First-principles data

formula; theory; remark; result
bcc Na (111) on top of orthorhombic BiTi8O7 (010); r²SCAN+rVV10; -; "interfacial work of separation 0.806 J/m2; minimum distance across the interface d_min 2.29 angstrom; work function difference (Na minus BiTi8O7) -1.44 eV"
monoclinic ZrS3 (001) on top of cubic PbS (110); r²SCAN+rVV10; -; "interfacial work of separation 0.299 J/m2; minimum distance across the interface d_min 3.42 angstrom; interfacial dipole 0.225 eV"
β-Ta2N (10-10) on top of hexagonal Ru (10-10), fit 4; r²SCAN+rVV10; -; "interfacial work of separation 4.87 J/m2; minimum distance across the interface d_min 2.06 angstrom; work function difference (Ta2N minus Ru) -0.638 eV"
cubic GaAs (110) on top of rock-salt MgO (100); r²SCAN+rVV10; -; "interfacial work of separation 0.309 J/m2; minimum distance across the interface d_min 3.00 angstrom; interfacial dipole 0.327 eV"
tetragonal CuAl2 (110) on top of hexagonal BN (0001); r²SCAN+rVV10; this method failed a lab check: work of separation; interfacial work of separation 0.392 J/m2
Fm-3m ScB12(111) on R-3c Ga2O3(0001); r²SCAN+rVV10; this method failed a lab check: work of separation; interfacial work of separation 2.00 J/m2
orthorhombic PtSi (100) on top of tetragonal Ba2Nb5O9 (001); r²SCAN+rVV10; -; "interfacial work of separation 1.64 J/m2; minimum distance across the interface d_min 1.73 angstrom; work function difference (PtSi minus Ba2Nb5O9) 2.06 eV"
tetragonal NiSi3P4 (100) on top of tetragonal Ca4As2O (001); r²SCAN+rVV10; -; "interfacial work of separation 0.963 J/m2; minimum distance across the interface d_min 2.33 angstrom; interfacial dipole 1.85 eV"
R-3m PdCoO2(01-15) on P-6m2 WC(10-10); r²SCAN+rVV10; -; "interfacial work of separation 3.46 J/m2; minimum distance across the interface d_min 1.45 angstrom; work function difference (PdCoO2 minus WC) -1.10 eV"
ferroelectric orthorhombic HfO2 (110) on top of cubic Bi4Si3O12 (110); r²SCAN+rVV10; -; "interfacial work of separation 1.56 J/m2; minimum distance across the interface d_min 1.99 angstrom; interfacial dipole 0.350 eV"
F-43m InP(100) on F-43m TiNiSn(100), fit 3; r²SCAN+rVV10; -; "interfacial work of separation 3.06 J/m2; minimum distance across the interface d_min 2.52 angstrom; interfacial dipole 2.10 eV"
tetragonal BaAu2O4 (100) on top of hexagonal MoTe2 (0001); r²SCAN+rVV10; -; "interfacial work of separation 0.854 J/m2; minimum distance across the interface d_min 2.00 angstrom; interfacial dipole -0.0656 eV"